First-principles data

| Formula | Symmetry | System | Functional | Remark | Result |
|---|---|---|---|---|---|
| KMnTe2 | I-4m2 | (100) surface, 4.3 Å film | r²SCAN | - | surface energy 0.35 J/m2 |
| monoclinic Ta$_{4}$WC$_{5}$ | C2/m | - | HSE06 | - | calculated band gap 0.00 eV |
| Ag2ZnIn | I4/mmm | (100) surface, 6.2 Å film | r²SCAN | - | mean distance to the nearest neighbour 2.857 Å; distance between the film's outermost nuclei 4.488 Å; shortest distance between two atoms 2.818 Å |
| Ca2Zn2In | P4/mbm | Mg substituting for In, 1 in 6 | HSE06 | - | density of states within about 0.4 eV of the Fermi level 0.489 states/eV per atom |
| tetragonal ZrPd$_{2}$Al$_{5}$ | I4/mmm | - | optB88-vdW | - | density of states within about 0.2 eV of the Fermi level 0.198 states/eV per atom |
| tetragonal LaTiAlGe$_{2}$ | I$\bar{4}$m2 | neutral Ti vacancy defect, supercell size: 25 atoms, reference: pure elements | HSE06 | doubtful: it includes the strain energy of another functional's geometry | defect formation energy 1.27 eV |
| tetragonal Sc$_{5}$NiAg$_{4}$ | P4/mmm | (110) slab, film 9.3 angstroms in thickness | SOGGA | - | density of states within about 0.2 eV of the Fermi level 0.994 states/eV per atom |
| tetragonal Ta$_{4}$MoCr | P4/mmm | neutral Ta-on-Mo antisite defect, supercell size: 24 atoms, reference: pure elements | r2SCAN+rVV10 | - | defect formation energy 0.77 eV |
| tetragonal La$_{2}$Rh$_{2}$Bi | P4/mbm | (100) slab, film 7.7 angstroms in thickness | PET-OMAD-S (machine-learned potential) | - | surface energy 0.94 J/m2 |
| monoclinic ZrSnO$_{4}$ | C2/c | (110) slab, film 9.2 angstroms in thickness | PBEsol | - | calculated band gap 2.70 eV |
| tetragonal AgZn$_{4}$ | I4/m | - | PBEsol | - | bulk modulus 98 GPa |
| hexagonal La$_{2}$RhAs$_{2}$ | P6$_{3}$/mmc | (10$\bar{1}$0) slab, film 11.0 angstroms in thickness | rev-vdW-DF2 | - | density of states within about 0.2 eV of the Fermi level 0.607 states/eV per atom |
| Sc8C3Se3O | R-3m | P substituting for C, 1 in 6 | r2SCAN+SOC | - | density of states within about 0.4 eV of the Fermi level 0.372 states/eV per atom |
| monoclinic MnBe$_{5}$Te$_{6}$ | Cm | - | MACE-MPA-0 (machine-learned potential) | - | bulk modulus 59 GPa |
| orthorhombic GeO (germanium monoxide) | Pca2$_{1}$ | atomically thin sheet, 1L | LAK | - | ionization energy 6.13 eV |
| rhombohedral TiCo$_{2}$Al$_{2}$ | R3m | (11$\bar{2}$0) slab, film 8.2 angstroms in thickness | mBEEF | doubtful: the cells may differ in a second way, such as a distortion that only some of them made, so their differences needn't come from the stated change | net moment 0.36 μB/atom |
| BiSb$_{3}$S$_{3}$Te$_{3}$ | - | atomically thin sheet | r²SCAN | doubtful: this method may have relaxed the cell to another structure than the given one | electron affinity 4.31 eV |
| Ba2Pt2Al | R-3m | (10-10) surface, 5.0 Å film | HSE06 | doubtful: the cells may differ in a second way, such as a distortion that only some of them made, so their differences needn't come from the stated change | density of states within about 0.2 eV of the Fermi level 0.490 states/eV per atom |
| monoclinic Ta$_{2}$WMo$_{2}$Si$_{3}$ | C2/c | neutral W-on-Ta antisite defect, supercell of 32 atoms | optB88-vdW | - | density of states within about 0.4 eV of the Fermi level 0.510 states/eV per atom |
| trigonal CdGa$_{2}$HfO$_{6}$ | P$\bar{3}$m1 | (10$\bar{1}$0) slab, film 11.9 angstroms in thickness | GAM | - | electron affinity 4.08 eV |
| tetragonal Sc$_{2}$ZrPd$_{3}$ | P4/mmm | - | PET-OMAD-S (machine-learned potential) | - | lowest optical phonon at the zone centre (negative if imaginary) 69.24 cm⁻¹ |
| tetragonal CaNb$_{2}$Ir$_{2}$ | I4/mmm | - | r²SCAN | - | bulk modulus 157 GPa |
| Sr2Ni3RuGe4 | C222 | - | HSE06 | - | calculated band gap 0.00 eV |
| VW2Si6 | I4/mmm | (110) surface, 9.0 Å film | r2SCAN+SOC | - | density of states within about 0.2 eV of the Fermi level 0.568 states/eV per atom |